First-principles data

compound & case & method & remark & Bader charge of Zr (ground state) [e] & Bader charge of Zr (with the core hole, counting its charge) [e] & range of the initial-state Zr 3d5/2 shifts over the like atoms (highest less lowest) [eV] \\
\hline
bare, unpassivated ($\bar{1}$11) surface of the monoclinic polymorph of ZrO$_2$ & surface Zr atom (bonded to 6 O, and to O of the adsorbate; 0.8 Å below the adsorbate-free surface's top heavy atom; one of 2 alike) beside reacted H2O2 (split into HO2 (on Zr) and H (on O)), coverage 0.75 per nm² & r²SCAN on r²SCAN+rVV10 geometries & other products may be lower & 2.65 & 2.70 & 0.11 \\